Ti₆In₆P₂N [C2/m, monoclinic]
functional: PBEsol
density of states within about 0.4 eV of the Fermi level: 0.595 states/eV per atom
energy of mixing from Ti2In2N and Ti2In2P in the R-3m structure: 9.444 meV/atom

Ba2GaSnP [P-1], neutral H interstitial, 30-atom cell, from the pure elements
functional: SG4
remark: doubtful: it includes the strain energy of another functional's geometry
formation energy: 0.2 eV

VTeSe₄ [P-1, triclinic], two-dimensional (2D) nanosheet, 2 layers
functional: r²SCAN+D3(BJ)
work function: 5.1 eV

Ta-Ru compound Ta₂Ru₃ [I4/mmm, tetragonal], (110)-oriented surface, 8.9 Å film
functional: r2SCAN
density of states within about 0.2 eV of the Fermi level: 0.859 states/eV per atom

InCuGa2O4 [P-6m2], (11-20) surface, 7.5 Å film
functional: PBEsol
work function: 4.5 eV

YZn3, (001) film, about 10 Å thick, with Cd for the outermost Zn
functional: optB88-vdW
work function: 3.3 eV

Li2CaI4 [C2/m], (110) surface, 4.3 Å film
functional: PBEsol
ionization energy: 6.4 eV

MoCoPt14 [P4/mmm], neutral Pt vacancy (site 5 of 5), 32-atom cell, from the pure elements
functional: optPBE-vdW
remark: doubtful: it includes the strain energy of another functional's geometry
formation energy: 0.8 eV

indium gallium nitride (In₃Ga₂N₅) [Imm2, orthorhombic], nitrogen-site antimony (site 3 of 3), 1 in 15
functional: LDA
remark: doubtful: it includes the strain energy of another functional's geometry
substitution energy: 3.8 eV

TaIr [P4/mmm], (110) surface, 6.0 Å film
functional: LDA
theoretical band gap: 0.0 eV

Hf-Pd-Ag-In compound HfPdAgIn [F-43m, cubic], (110)-oriented surface, 7.0 Å film
functional: HSE06
work function: 4.3 eV

Ge₂Sb₄Se₃Te₅ [Cm, monoclinic], tellurium-site bismuth (site 5 of 5), 1 in 15
functional: TPSS
remark: doubtful: it includes the strain energy of another functional's geometry
substitution energy: 0.5 eV

Mo₃S₄Te₂ [Cm, monoclinic]
functional: vdW-DF2
volume: 23 Å³ per atom

KMg3ZnBi3 [R3m]
functional: HSE06
density of states within about 0.4 eV of the Fermi level: 0.072 states/eV per atom

mercury zinc sulfide (HgZn₂S₃) [P3m1, trigonal], (11-20)-oriented surface, 9.7 Å film
functional: TM
remark: doubtful: it includes the strain energy of another functional's geometry
surface energy: 0.4 J/m²

Hf-Ti-Pd compound Hf₃TiPd₂ [P4mm, tetragonal], neutral vacant palladium site (13-fold site), 24-atom cell
functional: SOGGA
density of states within about 0.4 eV of the Fermi level: 0.814 states/eV per atom